Calculated properties

Calculations on Mg$_{5}$La in F-43m, no. 216 with optB86b-vdW (remark: doubtful: it includes the strain energy of another functional's geometry) yield a formation energy of 0.0 eV atom⁻¹.